{"compound": "beta-Si3N4", "system": "Hf_Si-Si_N associate, charge 0, spin 1/2, on the N site with 3 Si at a mean 1.74 Å, about C1 symmetry, nucleus: Si with 4 N at 1.71 to 1.76 Å, 3.49 Å from the atom with the most spin", "method": "r2SCAN on HSE06 geometries", "remark": "the isotropic part lacks core polarization", "isotropic hyperfine constant a(²⁹Si) [MHz]": -10.7, "A_dip(²⁹Si) (A∥ = A_iso + 2A_dip) [MHz]": -0.32}